First-principles data

| crystal | space group | theory | cell volume per atom [Å3/atom] |
|---|---|---|---|
| Al<sub>6</sub>ZrY<sub>2</sub> | P6/mmm, #191 | PET-OMat-S (machine-learned potential) | 19.9 |